Q: What does ωB97M-V//ωB97X-D3(BJ) give for gaseous Hf(SiH3)(NMe2)3 (name: tris(dimethylamido)(silyl)hafnium) (remark: the ion is at best metastable)?
A: The Hf 5d share of the extra electron's orbital in the relaxed anion is 70 %, the H 1s share of the extra electron's orbital in the relaxed anion is 9 %, the share of the extra electron's orbital in the relaxed anion that lies outside the free atoms' occupied shells is 10 % and the root-mean-square radius of the extra electron's orbital in the relaxed anion is 2.0 Å.